1. LiFeF3 [Fddd, #70]: r2SCAN+U (remark: the magnetic order is undecided) largest atomic magnetic moment 3.44 Bohr magnetons, spontaneous magnetization 0.79 T, energy of the lowest non-ferromagnetic order relative to the ferromagnetic state 0.0 meV per magnetic atom
2. SrV2Sb2 [I4/mmm]: DFT-r2SCAN largest atomic magnetic moment 2.05 Bohr magnetons, spontaneous magnetization 0.00 T, spin polarization ratio at the Fermi energy (absolute value) 0.0 %, energy of the lowest non-ferromagnetic order relative to the ferromagnetic state -235 meV per magnetic atom
3. CsCr2F6 [C2, #5]: PBE+U largest atomic magnetic moment 3.10 Bohr magnetons, spontaneous magnetization 0.00 T, energy of the lowest non-ferromagnetic order relative to the ferromagnetic state -3 meV per magnetic atom
4. Li2CuF6 [P42/mnm, #136]: DFT-r2SCAN largest atomic magnetic moment 0.56 Bohr magnetons, spontaneous magnetization 0.00 T, energy of the lowest non-ferromagnetic order relative to the ferromagnetic state -9 meV per magnetic atom